First-principles data

r2SCAN+rVV10 run on 4H SiC(11-20) on P4/mbm RbAlF4(001) finished: work of separation = 0.196 J/m², shortest distance across = 3.21 Å, interface dipole = 0.568 eV
r2SCAN+rVV10 run on rhombohedral CaPdF6 (01-12) on a cubic Si (110) substrate finished: work of separation = 3.96 J/m², shortest distance across = 1.60 Å, interface dipole = 1.64 eV
r2SCAN+rVV10 run on orthorhombic GdGaO3 (001) on a rhombohedral Ba3As2O8 (01-12) substrate finished: work of separation = 1.50 J/m², shortest distance across = 2.30 Å, interface dipole = 1.15 eV
r2SCAN+rVV10 run on orthorhombic PtGeSe (100) on a tetragonal AuBr (001) substrate, fit 2 finished: work of separation = 0.316 J/m², shortest distance across = 3.29 Å, interface dipole = 0.197 eV
r2SCAN+rVV10 run on rhombohedral Bi2Te2Se (0001) on a trigonal HfS2 (0001) substrate finished: work of separation = 0.245 J/m², shortest distance across = 3.58 Å, interface dipole = -0.193 eV
r2SCAN+rVV10 run on P-4m2 AlInP2(001) [zincblende (100)] on Cmc21 Ca3Ti2O7(100) finished: work of separation = 1.16 J/m², shortest distance across = 2.16 Å, interface dipole = 1.95 eV
r2SCAN+rVV10 run on monoclinic SrSiO3 (10-1) on a cubic GeTe (111) substrate finished: work of separation = 0.464 J/m², shortest distance across = 1.97 Å, interface dipole = -0.704 eV
r2SCAN+rVV10 run on Na (110) bonded to orthorhombic perovskite-type YAlO3 (100) (remark: this method failed a lab check: a work of adhesion's change between two substrates) finished: work of separation = 0.710 J/m², work of adhesion (at most twice the metal's surface energy) = 0.526 J/m², contact angle = 0 degrees
r2SCAN+rVV10 run on tetragonal AlGaAs2 (112) [zincblende (110)] on a cubic ErNiSb (110) substrate finished: work of separation = 1.40 J/m², shortest distance across = 2.37 Å, interface dipole = 0.904 eV
r2SCAN+rVV10 run on tetragonal La2BiO2 (101) on a tetragonal SeO2 (100) substrate (remark: this method failed a lab check: work of separation) finished: work of separation = 1.30 J/m²
r2SCAN+rVV10 run on cubic ScNi2 (111) on a trigonal La2O2Se (0001) substrate (remark: this method failed a lab check: work of separation) finished: work of separation = 1.63 J/m²
r2SCAN+rVV10 run on Ti (0001) bonded to β-YF3-type YF3 (010) (remark: this method failed a lab check: a work of adhesion's change between two substrates) finished: work of separation = 0.940 J/m², work of adhesion (at most twice the metal's surface energy) = 0.943 J/m², contact angle = 127 degrees
r2SCAN+rVV10 run on R-3c Ga2O3(0001) on R-3c Al2O3(0001) finished: work of separation = 4.01 J/m², shortest distance across = 1.97 Å, interface dipole = -0.302 eV
r2SCAN+rVV10 run on orthorhombic Ag2SO4 (011) on a rhombohedral SrCN2 (01-12) substrate finished: work of separation = 1.06 J/m², shortest distance across = 2.15 Å, interface dipole = 1.26 eV
r2SCAN+rVV10 run on Pm-3m HoRh(110) on I4/mcm Ni2B(101), fit 4 finished: work of separation = 3.56 J/m², shortest distance across = 2.20 Å, contact potential = -1.28 eV
r2SCAN+rVV10 run on rhombohedral RbDyO2 (10-14) on an orthorhombic SrY2O4 (101) substrate, fit 2 finished: work of separation = 1.35 J/m², shortest distance across = 2.23 Å, interface dipole = -0.856 eV
r2SCAN+rVV10 run on cubic Pd (111) on a monoclinic Cu6Sn5 (100) substrate finished: work of separation = 3.22 J/m², shortest distance across = 2.50 Å, contact potential = 0.708 eV
r2SCAN+rVV10 run on Pnma LaAsTe(100) on R3m InSe(0001) finished: work of separation = 0.518 J/m², shortest distance across = 3.21 Å, interface dipole = -1.88 eV
r2SCAN+rVV10 run on Fm-3m Pd(100) on Cmc21 K2Se3(010) (remark: this method failed a lab check: work of separation) finished: work of separation = 2.19 J/m²
r2SCAN+rVV10 run on orthorhombic LaLuO3 (100) on a tetragonal Cu2CdSiTe4 (110) substrate finished: work of separation = 0.791 J/m², shortest distance across = 1.85 Å, interface dipole = -0.614 eV
r2SCAN+rVV10 run on cubic SrMg (110) on a hexagonal Hf (0001) substrate finished: work of separation = 2.00 J/m², shortest distance across = 3.02 Å, contact potential = -1.70 eV
r2SCAN+rVV10 run on cubic Cu (111) on an orthorhombic BaB2Se6 (001) substrate, fit 2 (remark: this method failed a lab check: work of separation) finished: work of separation = 0.936 J/m²
r2SCAN+rVV10 run on Cmcm ZrSi(010) on P-3m1 CaCd2P2(0001) (remark: this method failed a lab check: work of separation) finished: work of separation = 1.11 J/m²
r2SCAN+rVV10 run on F-43m InSb(110) on Fm-3m PbTe(110), fit 2 finished: work of separation = 0.797 J/m², shortest distance across = 2.91 Å, interface dipole = 0.210 eV